When the (1 1 0) surface plane of Zr₃Zn₃C in Fd-3m is calculated with r2SCAN, the specific surface energy is 1.98 J m-2. When the (1 0 1) surface plane of ScNbP in Pnma is calculated with r2SCAN, the specific surface energy is 1.75 J m-2. When the (111) surface of V3BO6 in Pnma is calculated with r2SCAN, the specific surface energy is 1.62 J m-2. When the (001) surface of MgPd2Pt5 in I4/mmm is calculated with r2SCAN+rVV10, the specific surface energy is 2.23 J m-2. We ran r2SCAN on the (100) surface of ScTi3N4 in Pm-3m and found that its specific surface energy is 1.38 J m-2. We ran r2SCAN+rVV10 on the (1 0 1) surface plane of cerussite (PbCO₃) in Pnma and found that its specific surface energy is 0.40 J m-2. When the (210) surface of Mn2Co5SiB2 in P4/mbm is calculated with r2SCAN, the specific surface energy is 2.55 J m-2. When the (111) surface of CeTe2I2 in C2/m is calculated with r2SCAN+rVV10, the specific surface energy is 0.22 J m-2. When the (20-1) surface of Cu2Te3 in C2/m is calculated with r2SCAN+rVV10, the specific surface energy is 0.37 J m-2. When the (111) surface of KNa2GaO3 in Pnma is calculated with r2SCAN, the specific surface energy is 0.73 J m-2. We ran r2SCAN on the (01-18) surface plane of MgZr₃Co₈ in R3m and found that its specific surface energy is 2.29 J m-2. When the (1 0 0) surface plane of Ag₃Cd₂ in Fdd2 is calculated with r2SCAN, the specific surface energy is 0.84 J m-2. When the (1 0 1) surface plane of Th2S3-type Ti₂O₃ in Pnma is calculated with r2SCAN, the specific surface energy is 1.53 J m-2. We ran r2SCAN on the (1 1 0) surface plane of double perovskite Ba₂HoNbO₆ and found that its specific surface energy is 1.41 J m-2. When the (0001) surface of LiNb2B6 in P6/mmm is calculated with r2SCAN+rVV10, the specific surface energy is 3.68 J m-2. We ran r2SCAN+rVV10 on the (10-14) surface plane of PbMg(CO₃)₂ in R-3 and found that its specific surface energy is 0.54 J m-2. We ran r2SCAN+rVV10 on the (1 1 0) surface plane of SrMgIn₂ in Cmcm and found that its specific surface energy is 0.70 J m-2. When the (10-17) surface plane of corundum (Al₂O₃) is calculated with r2SCAN, the specific surface energy is 2.20 J m-2. In the lab, Al2O3 (R-3c) shows a mean surface energy of 1 J/m² (from equilibrium with liquid nickel, sessile drop). When the (1 0 1) surface plane of Ag₄SiO₄ in P4₂/n is calculated with r2SCAN, the specific surface energy is 0.62 J m-2. We ran r2SCAN on the (001) surface of Ga3SiCN3 in Pm (remark: may be polar) and found that its specific surface energy is 2.17 J m-2. When the (0 0 1) surface plane of LuAlO₃ perovskite is calculated with r2SCAN, the specific surface energy is 1.88 J m-2. We ran r2SCAN on the (0 1 0) surface plane of RbCd(SCN)₃ in P2₁/c and found that its specific surface energy is 0.14 J m-2. We ran r2SCAN on the (1 1 0) surface plane of RhPb₂ in I4/mcm and found that its specific surface energy is 0.49 J m-2. We ran r2SCAN+rVV10 on the (33-1) surface of CdZn2O3 in Cc and found that its specific surface energy is 1.24 J m-2. We ran r2SCAN on the (1 0 1) surface plane of Ta₂Co in I4/mcm (nonmagnetic calculation) and found that its specific surface energy is 3.02 J m-2. We ran r2SCAN on the (1 0 0) surface plane of Fe₆CoGe in P4/mmm and found that its specific surface energy is 2.18 J m-2. We ran r2SCAN+rVV10 on the (1 0 1) surface plane of stannite-type CuZn₂GaS₄ and found that its specific surface energy is 0.80 J m-2. When the (110) surface of K2Zn3O4 in C2/c is calculated with r2SCAN (remark: may be polar), the specific surface energy is 0.94 J m-2. When the (0 1 0) surface plane of ordered Mg₀.₇₅Cd₀.₂₅S in Pmn2₁ is calculated with r2SCAN, the specific surface energy is 0.55 J m-2. We ran r2SCAN on the (111) surface of Ho2Ni2Cd3 in Cmmm (no spin) and found that its specific surface energy is 0.96 J m-2. We ran r2SCAN on the (100) surface of TaNbO2N2 in P21 and found that its specific surface energy is 1.43 J m-2. When the (1 0 1) surface plane of LiGe₃SbTe₅ in Cm is calculated with r2SCAN, the specific surface energy is 0.25 J m-2.